compound	space group	system	functional	result
MgTl2SnS4	I-42m	Ga-for-Sn substitution, 1 in 4	r²SCAN	cell length a 7.784 Å; lattice parameter c 6.560 Å; average nearest-neighbor distance at the 4-coordinate dopant site 2.310 Å; per-atom volume change ΔV/V0 -3.269 %
Y3Cu	P4/mmm	-	r²SCAN	cell length a 3.488 Å; lattice parameter c 8.952 Å
MnAl	P4/mmm	Sb-for-Al substitution, 1 in 16	GGA-PBEsol	cell length a 2.728 Å; lattice parameter c 3.482 Å; average nearest-neighbor distance at the 12-coordinate dopant site 2.688 Å; per-atom volume change ΔV/V0 1.728 %
Fr2ZnSe2	Ibam	Hg-for-Zn substitution, 1 in 6	r²SCAN	cell length a 7.614 Å; unit-cell edge length b 14.76 Å; lattice parameter c 6.826 Å; average nearest-neighbor distance at the 4-coordinate dopant site 2.711 Å; per-atom volume change ΔV/V0 1.607 %